First-principles data

Compound, Symmetry, System, Functional, Remark, Result, experimental value
"indium zinc oxide (amorphous, 1 In per 1 Zn)", -, "O atom (bonded to 2 In and 1 Zn; 3.28 Å from the defect) at an O vacancy holding two H (charge +2; as one H on metal and a hydroxyl; the missing O was bonded to 3 In and 1 Zn; nearest metals Zn at 1.9 Å, In at 2.2 Å, In at 2.2 Å, In at 2.7 Å and Zn at 3.3 Å)", LAK on r2SCAN geometries, such values missed their lab check; a learned potential made the glass; the structure isn't a minimum in HSE06, ¹⁷O quadrupolar coupling constant C_Q 3.97 MHz, -
gas-phase elimination of an atomic fluorine anion from Si(SiH3)F2⁻ to leave Si(SiH3)F, -, -, ωB97M-V//ωB97X-D3(BJ), not checked against measurements, ΔE_diss(0 K) 3.99 eV, -
"Ir single atom on pristine 1T-phase PtS2 monolayer, free-standing", -, -, r2SCAN+rVV10, not checked against measurements, ΔE‡ for passage through the sheet from the most stable site 3.23 eV, -
ZB InAs, -, Pd_In, DD-RSH-CAM, a lower state may be missing; a charge may not be stable; a further charge may be stable; this method missed its lab check, "maximum stable charge state, q_max 0.00 e; lower limit of the stable charge states -1 e", -
N vacancy near the interface of a SiO2 layer on top of Si3N4, -, "0.3 Å into the amorphous Si3N4 from interface 2, at a site bonded to 3 Si", HSE06, one site in one model; a metastable level; this method missed its lab check, "ε(+1/0) − E_VBM, a-Si3N4 3.32 eV; (+1/0) charge transition level below the CBM of amorphous Si3N4 1.12 eV; ε(+1/0) − E_VBM, a-SiO2 5.65 eV; (+1/0) charge transition level below the CBM of amorphous SiO2 1.82 eV; ε(0/-1) − E_VBM, a-Si3N4 2.06 eV; (0/-1) charge transition level below the CBM of amorphous Si3N4 2.39 eV", -
rock salt MgO, -, "F_i, charge -1, no free-carrier scattering, 1e20 defects/cm³", PBEsol (partly with r2SCAN force constants) + T-matrix and Boltzmann transport, the same calculation in r2SCAN missed its lab check on dopants that give free carriers; the defect's scattering is probably a little low; may not be converged in the phonon mesh, κ_lat at 300 K with defect-induced IFC changes alone (defect mass set to zero) 34.9 W/(m·K), -
TaPt3, P21/m, "r2SCAN structure, axes a < b < c", PBEsol + Boltzmann transport with a constant mean free path, the same calculation in r2SCAN missed its lab check; a component's sign depends on the scattering that is assumed; so anisotropic that a polycrystal's value can lie far from the mean, orientationally averaged weak-field ordinary Hall coefficient at 295 K -5.88 ×10⁻¹⁰ m³/C, -
gas-phase oxidative addition of H2 to RhCl(CO) to form RhH2Cl(CO), -, -, ωB97X-D3(BJ), -, "Δ‡S at 298 K and 1 bar (triplet path, vs. separated reactants) -91.5 J/(mol K); zero-point correction to the triplet barrier height measured from the separated reactants 5.0 kJ/mol", -
Zr-doped polar orthorhombic HfO2 (Pca2₁) with Zr on 50% of cation sites, -, "stress-free, one quasi-random Hf16Zr16O64 cell, uniform polarization reversal with oxygen crossing the cation planes, through Pbcm", LDA, the same calculation in r2SCAN+rVV10 missed its lab check; real films switch at far lower fields, "intrinsic switching field from the maximum slope of the energy path, forward 16.1 MV/cm; intrinsic Ec from the steepest slope of the path (backward) 16.1 MV/cm", -
Ru(10-15) with adsorbed cyclo-CCHCH2CH(O)CHCH, -, -, rev-vdW-DF2, -, net Bader charge of the adsorbate -1.11 e; work function change upon adsorption at one adsorbate per 1.35 nm² -0.52 eV; largest harmonic frequency of the adsorbed species 2973 cm⁻¹, -
the reaction HCOOH* → CHOH* + O* on Cu(111), -, -, harmonic transition-state theory on RPBE//rev-vdW-DF2, "the reactant is unbound in this method, so this means little", base-10 logarithm of the forward reaction rate constant in s⁻¹ at 200 °C -11.7; base-10 logarithm of the forward reaction rate constant in s⁻¹ at 300 °C -7.6; base-10 logarithm of the forward reaction rate constant in s⁻¹ at 400 °C -4.7, -
Al3Ta (100), I4/mmm, axes: 3.8 × 3.8 × 8.6 Å, rev-vdW-DF2, not checked against measurements, work function Φ 4.53 eV, "Al3Ta (phase not stated): work function 3 eV (1500 K, approximate)"
beta-Si3N4, P63/m, "O_N–v_N, in its lowest form at each charge", DD-r2SCAN, not checked against measurements, "relaxation volume ΔV_rel of the 0 charge state -0.5 Å3; slope of the defect formation energy versus biaxial strain in the (001) plane (tensile positive) for charge state 0 -77 meV/%; lowest slope of formation energy vs. tensile strain among defect orientations, uniaxial stress along [100], charge 0 -185 meV/%; rate of change of the formation energy with uniaxial-stress tensile strain along [100], q = 0, highest value over orientations 168 meV/%", -
reactant complex of the gas-phase oxidative addition Mo(CH2CHCH2)Cp(CO) + CH3OH → MoH(CH2CHCH2)(CH3O)Cp(CO), -, singlet, PW6B95-D3(BJ)//ωB97X-D3(BJ), not checked against measurements, H − H(separated reactants) at 298 K -83.6 kJ/mol, -
SiC, P63mc, "slip by 1/3[1-100] on (0001), 6H polytype, in the glide set, under 2% compressive biaxial strain in the plane", HSE06 on r2SCAN geometries, not checked against measurements, "unstable stacking energy, atoms relaxed only perpendicular to the fault plane 3518 mJ/m²; generalised stacking fault energy at complete slip, with relaxation restricted to the normal direction 2.3 mJ/m²", -
H interstitial in low-density amorphous InGaZnO4 (5.53 g/cm³), -, -, DD-PBE0, "a learned potential made the glass; the activation energy is too high, to judge by measurements", "standard deviation over samples of the long-range migration barrier from the deepest site, charge +1 0.13 eV", -
θ-CuAl2, -, Mo_Al, RPBE, not checked against measurements, "relaxation volume -3.6 Å3; dE_f/dε for biaxial strain in the (001) plane, tension positive -2 meV/%; strain derivative of the defect formation energy under uniaxial tension along [100] -1 meV/%", -
the gas-phase dissociative ionization e⁻ + SnCl3(dmae) → SnCl3⁺ + dmae + 2 e⁻, -, dmae: 2-dimethylaminoethoxo, r2SCAN-D4//ωB97X-D3(BJ), not checked against measurements, "Eth (thermochemical, 0 K) 12.07 eV", -
elementary step BH3* + Cl* → BH2* + HCl* on Mo(321), -, -, r2SCAN+rVV10//rev-vdW-DF2, "the same calculation in rev-vdW-DF2 missed its lab check; the barrier may be too low, as DFT didn't follow the whole path", reaction barrier referenced to the separately adsorbed reactants 3.08 eV, -
Ce-doped polar orthorhombic Hf0.5Zr0.5O2 (Pca2₁) with Ce on 12.5% of cation sites, -, "(001) film at -2% biaxial strain, one quasi-random Hf14Zr14Ce4O64 cell", HSE06 on r2SCAN+rVV10 geometries, not checked against measurements, calculated Eg (counting any defect levels) 4.00 eV, -
TaC, Fm-3m, Mn hopping between interstitial positions, optB86b-vdW on r2SCAN geometries, -, magnetic moment of Mn in the lowest-energy state 0.68 μB, -
gas-phase reaction HfCl(OMe)3 → HfCl(OMe)2 + OMe, -, -, a collision-limit estimate on ωB97M-V//PBE0-D3(BJ), not checked against measurements, log10 of the upper-bound first-order rate constant (s⁻¹) in the high-pressure limit at 200 °C -34.9; log10 of the upper-bound first-order rate constant (s⁻¹) in the high-pressure limit at 300 °C -25.4; log10 of the upper-bound first-order rate constant (s⁻¹) in the high-pressure limit at 400 °C -18.7, -
wurtzite BeO, P63mc, Ti on Be's site, DD-RSH-CAM, less sure for a partly filled d or f shell; the host's gap may be too wide; this method missed its lab check, (+/2+) defect level above the top of the valence band 4.29 eV; (+/2+) defect level below the bottom of the conduction band 7.39 eV; (0/+) defect level above the top of the valence band 6.69 eV; (0/+) defect level below the bottom of the conduction band 4.99 eV; (−/0) defect level above the top of the valence band 9.92 eV; (−/0) defect level below the bottom of the conduction band 1.75 eV, -
amorphous InGaZnO_x (In/Ga/Zn molar ratio 10/1/1), -, "O atom (bonded to 2 In and 1 Ga; 3.40 Å from the defect) at an O vacancy (charge +2; the missing O was bonded to 3 In; nearest metals In at 2.3 Å, In at 2.5 Å, In at 3.0 Å, In at 3.2 Å and In at 3.5 Å)", LAK on r2SCAN geometries, such values missed their lab check; a learned potential made the glass, ¹⁷O quadrupolar coupling constant C_Q 6.42 MHz, -
"hydroxylated monoclinic HfO2(-111) surface (2.3 terminal OH/nm², 2.3 bridging OH/nm²)", -, "Se atom (in HSe; bonded to H, and to Hf of the surface; accepting an H bond from O) of reacted H2Se (split into HSe (on Hf) and H (on O)), coverage 0.76 per nm²", r2SCAN+rVV10, other products may be lower, "bond length d(Se-H) 1.47 angstrom; Se–Hf bond length to the surface 2.79 angstrom; H···A distance as acceptor A in O–H···A 2.10 angstrom; height along the surface normal, measured from the adsorbate-free slab's topmost heavy atom 1.0 angstrom", -
gas-phase dissociative ionization e⁻ + AlMe(hfac) → AlMe⁺ + hfac + 2 e⁻, -, hfac: hexafluoroacetylacetonato, ωB97M-V//ωB97X-D3(BJ), not checked against measurements, "Eth (thermochemical, 0 K) 12.95 eV", -
"HCl adsorbed on clean Si(100)-p(2×2) with tilted dimers, 3.4 molecules nm⁻²", -, "removal of one surface atom as SiCl2(g), 1.18 nm² cell", r2SCAN+rVV10, not checked against measurements; an upper bound, "lowest-energy removal cost among the sites examined, any ligands taken off the surface 5.72 eV", -
asymmetric 40.5° grain boundary (5 -14 3)/(-5 -13 6) (Σ23) in CsCl-type RuAl, -, -, LAK + Landauer transport, the same calculation in r2SCAN missed its lab check on pure metals' clean boundaries; a form of nearly equal energy has another resistance, resistance-area product 1.49 fΩ m²; mean electron reflection probability for incidence from the (5 -14 3) grain 66.2 %; mean electron reflection probability for incidence from the (-5 -13 6) grain 67.0 %; Landauer–Büttiker conductance per unit area 0.4458 ×10¹⁵ S/m², -
wurtzite GaN, P63mc, "Mn_Ga, charge 0, spin 2, about C3v symmetry, nucleus: Ga with 4 N at 1.94 to 1.95 Å, 4.5 Å from the atom with the most spin, mean of 3 alike", DD-PBE0 on HSE06 geometries, the isotropic part lacks core polarization, isotropic hyperfine parameter a(⁶⁹Ga) 0.24 MHz; ⁶⁹Ga anisotropic hyperfine parameter b (A∥ = a + 2b) 0.20 MHz, -
"one Al atom on suspended single-layer 1H-WS2 with a vacancy cluster of one W plus three nearest-neighbour S atoms, cut from the top face", -, -, r2SCAN+rVV10, this method missed its lab check, "E_sheet + E_free atom − E_sheet+atom at the most stable site 4.51 eV; transition-state energy relative to the isolated atom, for passage through the sheet -2.94 eV; energy change on moving one Al atom from the bulk to its most stable site -0.77 eV; energy relative to bulk Al at the transition state for passing through 0.79 eV; energy relative to an adatom on the pristine sheet at its deepest site -3.42 eV; energy at the top of the pass-through path measured from the adatom state on the pristine monolayer -1.85 eV", -
elementary step NH2(ads) + O(ads) → NH(ads) + OH(ads) on the Si-terminated (10-12) surface of NbSi2, -, -, harmonic transition-state theory on optB88-vdW//rev-vdW-DF2, "the same calculation in rev-vdW-DF2 missed its lab check on barriers; the surface itself rearranges; the barrier may be too low, as DFT didn't follow the whole path", "log₁₀(k1/s⁻¹), forward step, per site with θ = 1 for each adsorbed reactant, T = 200 °C 0.3; log₁₀(k1/s⁻¹), forward step, per site with θ = 1 for each adsorbed reactant, T = 300 °C 2.4; log₁₀(k1/s⁻¹), forward step, per site with θ = 1 for each adsorbed reactant, T = 400 °C 4.0; log10 of the reverse rate coefficient in s⁻¹ per surface site at 300 °C, for unit coverages of the reacting species 6.3", -
gaseous Al(N(CH3)2)2(CH3), -, -, PBE0-D3(BJ), -, "magnitude of the electric dipole moment, μ 0.15 D; HOMO energy -5.85 eV; calculated frontier orbital energy gap 5.51 eV; zero-point vibrational energy (ZPVE) 526.1 kJ/mol; molar entropy in the standard state at 298 K 458 J/(mol K)", -